According to r2SCAN, triclinic CuRh₂Ni₇ (P1̄) has a Ni 3d projected DOS at the Fermi level (states/eV per Ni atom) of 0.92, a Rh 4d projected DOS at the Fermi level (states/eV per Rh atom) of 0.76 and a Cu 3d projected DOS at the Fermi level (states/eV per Cu atom) of 0.22.